{"formula": "clean (0001) surface of ruthenium", "case": "surface Ru atom (bonded to 9 Ru, and to S of the adsorbate; level with the adsorbate-free surface's top heavy atom; one of 2 alike) beside intact adsorbed PhSH, at a coverage of 0.99/nm²", "xc": "PBEsol ΔSCF on r²SCAN+rVV10 geometries", "remark": "its lab check passed, but had no case like this; at best metastable, as a reacted form is lower", "Ru 3d5/2 BE (vs. E_F, one-point calibration to experiment) [eV]": 279.78, "Ru 3d5/2 BE shift from the substrate signal [eV]": -0.21}
{"formula": "pristine RuAl(110)", "case": "surface Ru atom (bonded to 6 Al and 4 Ru, and to 2 Cl of the adsorbate; 0.1 Å above the adsorbate-free surface's top heavy atom) beside reacted PCl3 (split into P (on Al and Ru) and 3 × Cl (on Al and Ru)), at a coverage of 1.00/nm²", "xc": "RPBE ΔSCF on r²SCAN+rVV10 geometries", "remark": "its lab check passed, but had no case like this; its calibration, in a metal, may not carry over; other products may be lower", "Ru 3d5/2 BE (vs. E_F, one-point calibration to experiment) [eV]": 278.77}
{"formula": "pristine TiN(100)", "case": "Ru atom (bonded to 7 C) of intact adsorbed tricarbonyl(1,3-cyclohexadiene)ruthenium, at a coverage of 0.86/nm²", "xc": "r²SCAN ΔSCF on r²SCAN+rVV10 geometries", "remark": "its lab check passed, but had no case like this; its calibration, in a metal, may not carry over; less sure for a transition metal in a compound", "Ru 3d5/2 BE (vs. E_F, one-point calibration to experiment) [eV]": 281.89}